Within optB88-vdW on rev-vdW-DF2 geometries, an ordered monolayer of the alkene C20H40 (Ge-H* + R-CH=CH2 → Ge-CH2CH2R*, R = octadecyl) on Ge(111) surface whose outermost atoms are each bonded to one terminal H (3.61 molecules per nm², 1 per cell) (remark: not checked against measurements) is found to have a grafting energy per molecule from the vapour onto the ungrafted surface (favourable when negative) of -3.46 eV.
An ordered monolayer of the thiol C12H10S (R-SH → RS* + H*, R = biphenyl-4-yl, H* on a surface anion) on clean rutile TiO2(110) (2.61 molecules per nm², 1 per cell) was studied in BEEF-vdW on rev-vdW-DF2 geometries (remark: not checked against measurements; sensitive to the slab's thickness), where its grafting energy per molecule from the vapour onto the ungrafted surface (favourable when negative) equals -0.94 eV.
An ordered monolayer of the silanetriol C8H20O3Si (O-H* + R-Si(OH)3 → O-Si(OH)2R* + H2O, R = octyl) on hydroxylated wurtzite ZnO(0001), with 5.6 bridging OH per nm² (3.7 molecules per nm², 2 per cell) was studied in rev-vdW-DF2 (remark: not checked against measurements; the polar slab has an unscreened field; the silanes aren't cross-linked; protons moved, so the layer isn't quite the equation's product; includes a rearrangement of the surface), where its grafting energy per molecule from the vapour onto the ungrafted surface (favourable when negative) equals -2.08 eV and its area-normalised energy of reaction between the uncoated substrate and the vapour (negative when exothermic) equals -7.7 eV/nm².
An ordered monolayer of the thiol C12H26S (R-SH → RS* + ½ H2, R = dodecyl) on (110) face of bare copper (5.58 molecules per nm², 1 per cell) was studied in optB88-vdW on rev-vdW-DF2 geometries (remark: not checked against measurements; without the metal adatoms that real thiolates bind; a thicker slab binds a little more weakly), where its grafting energy per molecule from the vapour onto the ungrafted surface (favourable when negative) equals -2.82 eV.